Computed values

1. CsTlF4 (space group Fmmm): the learned potential PET-MAD, at its own relaxed structure and not DFT's MLIP-relaxed volume 18.16 A^3/atom, E<sub>form</sub> (relaxed and evaluated with an ML potential) -2.372 eV atom⁻¹, ML-predicted energy above hull at the ML-relaxed geometry 53 meV per atom
2. SiPN (space group Pnma): a learned potential, which relaxed it where DFT didn't MLIP-relaxed volume 13.87 A^3/atom, E<sub>form</sub> (relaxed and evaluated with an ML potential) -0.639 eV atom⁻¹, ML-predicted energy above hull at the ML-relaxed geometry 136 meV per atom
3. K<sub>4</sub>CrP<sub>2</sub>Br<sub>2</sub> (space group P4<sub>2</sub>/mmc): a learned potential, which relaxed it where DFT didn't MLIP-relaxed volume 30.46 A^3/atom, E<sub>form</sub> (relaxed and evaluated with an ML potential) -1.049 eV atom⁻¹, ML-predicted energy above hull at the ML-relaxed geometry 81 meV per atom
4. lithium aluminum disulfide (LiAlS<sub>2</sub>) (space group Ibam): a learned potential, which relaxed it where DFT didn't MLIP-relaxed volume 19.25 A^3/atom, E<sub>form</sub> (relaxed and evaluated with an ML potential) -1.412 eV atom⁻¹, ML-predicted energy above hull at the ML-relaxed geometry 121 meV per atom
5. NiBeP (space group P4/nmm): the learned potential PET-OMATPES, at its own relaxed structure and not DFT's MLIP-relaxed volume 11.44 A^3/atom, E<sub>form</sub> (relaxed and evaluated with an ML potential) -0.318 eV atom⁻¹, ML-predicted energy above hull at the ML-relaxed geometry 136 meV per atom
6. CsAgThSeCl<sub>4</sub> (space group Ima2): the learned potential PET-MAD, at its own relaxed structure and not DFT's MLIP-relaxed volume 29.71 A^3/atom, E<sub>form</sub> (relaxed and evaluated with an ML potential) -1.954 eV atom⁻¹, ML-predicted energy above hull at the ML-relaxed geometry 79 meV per atom
7. PtInBi (space group F-43m): a learned potential, which relaxed it where DFT didn't MLIP-relaxed volume 23.40 A^3/atom, E<sub>form</sub> (relaxed and evaluated with an ML potential) -0.273 eV atom⁻¹, ML-predicted energy above hull at the ML-relaxed geometry 96 meV per atom
8. Ti<sub>2</sub>MoB<sub>6</sub>C (space group R-3m): a learned potential, which relaxed it where DFT didn't MLIP-relaxed volume 8.35 A^3/atom, E<sub>form</sub> (relaxed and evaluated with an ML potential) -0.584 eV atom⁻¹, ML-predicted energy above hull at the ML-relaxed geometry 172 meV per atom